DFT results

According to vdW-DF-cx, Al2Au4CuMg in R-3m has an electronic density of states near the Fermi level (within about 0.2 eV) of 0.266 states/eV per atom. At the SCAN+rVV10 level, In4Ga4P3As5 in P3m1 shows a calculated occupied-unoccupied gap of 0.043 eV. According to PBEsol+DMFT, a neutral missing chromium atom in AlCrMn2 in P4/mmm (32-atom supercell) has a highest long-lived on-site d-electron moment in the paramagnetic (PM) phase of 1.299 μB and a highest instantaneous on-site magnetic moment of the d electrons of 2.326 μB. At the r²SCAN+rVV10 level, the (110) surface plane of InNiPdY in F-43m (t_film = 9.3 Å) shows a calculated Eg of 0.00 eV.